Simulation summary

PBE predicts that w-BN (11-20) (film 12.7 angstroms in thickness) has an ionization potential of 6.69 eV.

PBE0@PBE predicts that wurtzite MgTe (11-20) (film 9.1 angstroms in thickness) has an ionization potential of 6.77 eV.

vdW-DF-cx predicts that CdS (11-20) [P6<sub>3</sub>/mmc, no. 194] (film 7.6 angstroms in thickness) has an ionization potential of 6.33 eV. In experiments on CdS (P63mc), the ionisation energy is 7.21 eV.

PBE+D3(BJ) gives LiBeP (100) [P4/nmm, no. 129] (film 3.6 angstroms in thickness) an ionization potential of 4.10 eV.

PBE gives c-Si (111) (hydrogen-terminated film, 12.6 Å thick) an ionization potential of 4.79 eV.

PBE+D3(BJ) gives a 2D sheet of beta-HfNBr [R-3m, no. 166] (2-layer) an ionization potential of 6.13 eV.

WC gives substitutional cadmium on the magnesium site (Cd<sub>Mg</sub>) in a sheet of MgH<sub>2</sub>O<sub>2</sub> (1 of 7 replaced) an ionization potential of 4.23 eV.

PBE predicts that YSc<sub>4</sub>N<sub>5</sub> (100) [C2/m, no. 12] (film 18.8 angstroms in thickness) has an ionization potential of 3.81 eV.

r2SCAN+D3(BJ)-ATM gives 2H-CuGaO<sub>2</sub> (10-10) [P6<sub>3</sub>/mmc, no. 194] (film 12.7 angstroms in thickness) an ionization potential of 5.02 eV.

PBE predicts that o-HfO<sub>2</sub> (100) [Pca2<sub>1</sub>, no. 29] (film 10.4 angstroms in thickness) has an ionization potential of 7.13 eV.

PBEsol+D3(BJ) predicts that InGaZnO<sub>4</sub> (11-20) [R3m, no. 160] (film 6.6 angstroms in thickness) has an ionization potential of 6.38 eV.

LDA gives a 2D sheet of InGaSeTe [P3m1, no. 156] (3-layer) an ionization potential of 5.09 eV.

LDA gives scheelite-type RbTcO<sub>4</sub> (001) (film 13.1 angstroms in thickness) an ionization potential of 7.78 eV.

LDA gives a 2D sheet of InTe [P-6m2, no. 187] (2-layer) (remark: doubtful) an ionization potential of 5.06 eV.

LDA predicts that a 2D sheet of 3R-InSe (layer count 1) has an ionization potential of 6.20 eV.

MS2 gives Pb<sub>5</sub>SnSe<sub>6</sub> (010) [C2/m, no. 12] (film 12.9 angstroms in thickness) an ionization potential of 4.35 eV.

optB88-vdW gives a 2D sheet of WMo<sub>2</sub>S<sub>3</sub>Se<sub>3</sub> [Cm, no. 8] (2-layer) (remark: doubtful) an ionization potential of 4.50 eV.

SCAN predicts that the (11-20) surface of GeSi2 [P-3m1] (7.8 Å film, hydrogen-capped) has an ionization potential of 4.85 eV.

r2SCAN predicts that the (11-20) surface of PbSb2O6-type CaSb2O6 [P-31m] (10.6 Å film) has an ionization potential of 7.49 eV.

PBE predicts that a 2D sheet of Sb<sub>2</sub>Se<sub>3</sub> has an ionization potential of 5.21 eV.

PBEsol gives wurtzite AlP (11-20) (film 9.7 angstroms in thickness) an ionization potential of 5.80 eV.

r2SCAN predicts that the (11-20) surface of Ca2Cl3Br [P-6m2] (11.8 Å film) has an ionization potential of 6.52 eV.

PBE+D4 gives ordered Hg<sub>0.5</sub>Cd<sub>0.5</sub>Se (11-20) [P3m1, no. 156] (film 8.8 angstroms in thickness) an ionization potential of 5.60 eV.

HSE06@PBE predicts that ordered Ga<sub>0.5</sub>Al<sub>0.5</sub>N (100) [Pmn2<sub>1</sub>, no. 31] (film 4.8 angstroms in thickness) has an ionization potential of 6.33 eV.

r2SCAN gives the (11-20) surface of Cs2O [R-3m] (10.7 Å film) an ionization potential of 2.02 eV.

revPBE gives Sr<sub>2</sub>CN<sub>2</sub>Cl<sub>2</sub> (100) [C2/m, no. 12] (film 14.3 angstroms in thickness) an ionization potential of 4.40 eV.

PBEsol gives a 2D sheet of Hf<sub>2</sub>PS<sub>2</sub>Cl (remark: doubtful) an ionization potential of 5.34 eV.

PBEsol gives ordered In<sub>0.75</sub>Ga<sub>0.25</sub>As (010) [Cm, no. 8] (film 4.2 angstroms in thickness) an ionization potential of 5.14 eV.

rev-vdW-DF2 gives a 2D sheet of BSb [Fmm2, no. 42] (3-layer) (remark: doubtful: the cells may differ in a second way, such as a distortion that only some of them made, so their differences needn't come from the stated change) an ionization potential of 5.04 eV.

PBEsol gives Ta<sub>2</sub>O<sub>5</sub> (010) [Cmmm, no. 65] (film 6.5 angstroms in thickness) an ionization potential of 5.65 eV.

HSE06@PBE predicts that wurtzite ZnS (11-20) (film 3.8 angstroms in thickness) has an ionization potential of 7.19 eV. Measurements on ZnS (phase not stated) find an ionisation energy of 7.6 eV.

PBE gives Si<sub>2</sub>CGe (11-20) [P3m1, no. 156] (film 3.5 angstroms in thickness) an ionization potential of 4.54 eV.